DFT results

Crystal; Space group; Theory; Spectral width of the hyperbolic regime [eV]; Mean imaginary dielectric constant ε₂ due to interband transitions at wavelengths of 800 to 2500 nm
Hf2Ni6Pt; C2/m; r²SCAN; 0.00; 47
Ta2Nb2Pd; Fmmm; r²SCAN; 0.00; 55
YRu2AlC; Cmcm; r²SCAN; 0.00; 34
MgRh2Al; P4/mmm; r²SCAN; 0.00; 18
Ca4Cu3In; Pmm2; r²SCAN; 0.00; 33
Mg2Zr3PdPt2Al; Amm2; r²SCAN; 0.00; 36
V4NiGeC2; P-6m2; r²SCAN; 0.00; 49
Sr2LaRh9; R-3m; r²SCAN; 0.00; 57
PdAu2Ga3; Pmc21; r²SCAN; 0.00; 50
Y3Ru2Pd; P4/mmm; r²SCAN; 0.00; 33
YRh3SiB; P-6m2; r²SCAN; 0.00; 30
Y6CuS5; C2/m; r²SCAN; 0.00; 31
SrCa5Mg6; Cmmm; r²SCAN; 0.00; 9.0
MgZn14Ga; Amm2; r²SCAN; 0.00; 53
Hf4CuInC2; P-6m2; r²SCAN; 0.00; 32
BaCaMg10; Pmmm; r²SCAN; 0.00; 38
thorium tetraboride; P4/mbm; r²SCAN; 0.00; 17
La2Pd3PtGa2; P3m1; r²SCAN; 0.00; 32
Sr2AgGa4Sn3; P-4m2; r²SCAN; 0.21; 33
BaZn2Ga3; P6/mmm; r²SCAN; 0.00; 41
CaLaZn4; Imm2; r²SCAN; 0.00; 44
Co3Ir; P-6m2; r²SCAN; 0.00; 40
Sr2Ag12Ga5; R-3m; r²SCAN; 0.00; 67
V6FeCo; P4/mmm; r²SCAN; 0.00; 64